Calculated properties

At the PBE0@PBE level, a nanosheet of TlI (+1.5% in-plane biaxial strain) shows a theoretical smallest valence-to-conduction band gap at the same k-point of 4.216 eV.

According to DFT (r2SCAN), W2TiMoO8 (Cm, No. 8) has a volume per atom of 11.1 Å^3/atom.

According to SevenNet-0+D3(BJ) (machine-learned potential), Al2AsP (P-4m2, No. 115) has a formation energy of -0.51 eV per atom.

According to DFT (LDA), HfTi2VO8 (Cmmm, No. 65) (+1.6% (010) biaxial strain) has a unit-cell edge length a of 6.587 Å, a cell parameter along the b axis of 6.469 Å, a unit cell dimension c of 6.026 Å, a mass per unit volume of 5.860 g/cm^3, a mean distance to the closest neighbouring atom of 1.942 Å and a minimum first-shell coordination distance d_min of V of 1.910 Å.